Computed values

## Sn$_{6}$GeO$_{8}$ (F$\bar{4}$3m, cubic)
r²SCAN+rVV10 results
net magnetization: 0.00 Bohr magnetons per atom

## MnTa$_{2}$Te$_{6}$ (C2/m, monoclinic)
r²SCAN+rVV10 results
shear modulus: 19 GPa
E-modulus: 49 GPa

## YCuOSe (P4/nmm, tetragonal)
DFT (r2SCAN) results
shear modulus: 39 GPa
E-modulus: 103 GPa

## ZrSb (P6$_{3}$/mmc, hexagonal), (20$\bar{2}$1) slab
DFT (r2SCAN) results
E$_{surf}$: 1.02 J m-2

## NaBiO$_{2}$ (C2/c, monoclinic)
an optimally tuned hybrid with spin-orbit coupling results
computed electronic band gap: 2.46 eV

## Tl$_{2}$Ti$_{2}$O$_{7}$ (Fd$\bar{3}$m, cubic)
DFT (r2SCAN) results
cell volume per atom: 11.8 Å^3/atom

## crednerite CuMnO$_{2}$
r²SCAN+rVV10 results
Wulff-shape surface energy Σγ_hkl A$_{hkl}$/ΣA_hkl: 0.91 J m-2
percentage area of the main crystallographic form in the equilibrium habit: 47 %
flatness of the equilibrium crystal habit: 1.61
elongation of the crystal's equilibrium form: 1.43
sphericity of the Wulff shape: 0.81
formation energy of a 5 nm nanoparticle: -1.454 eV atom⁻¹

## Cu$_{7}$Al (Fm$\bar{3}$m, cubic), (111) slab
the study of adsorption in HSE06+D4 (starting from r²SCAN's structures) results
ΔE_S* (HSE06+D4): -1.40 eV